Compound & Symmetry & System & Functional & Remark & Result \\
\hline
ThCr2Si2-type BaRu₂As₂ & #139 & - & PBEsol & - & density of electronic states g(E) within roughly 0.2 eV on either side of the Fermi level 0.354 states/eV per atom \\
BaOsCoO6 & P312 & neutral Ba interstitial, 27-atom cell, from the pure elements & PBEsol & doubtful & formation enthalpy -2.07 eV \\